transition-state theory on optB88-vdW//r2SCAN+rVV10 run on amorphous SiO2 with 4.1 OH per nm², reaction [C4H6O2]H* + RuO4 → [C4H6O2]ORuO2(OH)* at a full inhibitor layer of butanoic acid (bound by nPrCOOH + OH* → C4H7O2* + H2O; 3.4 per nm²), less one molecule per cell,, 1.45 nm² cell, gas at 10 Pa (remark: not checked against measurements; one patch of a glass that a learned potential made; the slab has a lower form; with estimated vibrations) finished: Arrhenius activation energy of the reaction from the adsorbed state (250 °C) = 1.02 eV, log10 of the rate constant of the reaction from the adsorbed state in s⁻¹ (250 °C) = 2.4, log10 of the reverse rate constant in s⁻¹ (250 °C) = 0.8, log10 of the reaction probability per collision (250 °C) = -9.4
DFT-r2SCAN run on amorphous InGaZnO4 generated with a cooling rate of 3 K/ps, Zn atom (bonded to 5 O; 3.84 Å from the defect) at an O vacancy holding one H (charge +1; as H on metal; the missing O was bonded to 1 In, 1 Ga and 2 Zn; nearest metals Zn at 1.7 Å, Zn at 1.8 Å, Ga at 2.1 Å, In at 3.0 Å and Zn at 3.2 Å) (remark: not checked against measurements; a learned potential made the glass; includes a lasting rearrangement of the glass; without the cell's charged background, about 0.2 eV higher per unit of positive charge; with the core hole its sign may differ) finished: initial-state Zn 1s binding-energy shift (relative to its element's mean in the defect-free film) = 0.12 eV, initial-state Zn 1s binding-energy shift (relative to the same atom without the defect) = -0.06 eV